Calculated properties

| crystal | space group | case | method | remark | result |
|---|---|---|---|---|---|
| Ba3MnGe2O8 | P-3m1 | neutral Ba vacancy (23-fold site), 28-atom cell | r2SCAN meta-GGA | doubtful: the cell's symmetry or starting geometry may have kept it from a lower structure | calculated max. energy gap near EF 1.654 eV; calculated energy of the lowest unoccupied state relative to the highest occupied state 0.000 eV |
| Ca2Au3InGa4 | P-4m2 | neutral Ca-on-Au antisite (5-fold site), 30-atom cell, from the pure elements | vdW-DF | doubtful: it includes the strain energy of another functional's geometry | E_f 2.45 eV |
| Ni4PdSc | F-43m | neutral Sc monovacancy (V_Sc), 24-atom supercell, referenced to the pure elements | DFT-LDA | doubtful: it includes the strain energy of another functional's geometry | E_f 5.68 eV |
| CdLiCsTe2 | I-4m2 | - | PBEsol+D3 | - | orientationally averaged effective hole mass (harmonic average) 0.372 m0; arithmetic mean of the Voigt and Reuss shear moduli 14.59 GPa; isotropic Young's modulus in the Voigt–Reuss–Hill (VRH) scheme 36.31 GPa; elastic stiffness constant C11 47.26 GPa; elastic stiffness constant C12 9.23 GPa; elastic stiffness constant C13 15.65 GPa |